First-principles data

r2SCAN+U+rVV10 predicts that orthorhombic MnO₃Tc (space group Pnma) has a mean atomic volume of 10.7 Å^3/atom. DFT-PBE predicts that ErRuSi (space group Pnma) has a mean atomic volume of 17.7 Å^3/atom.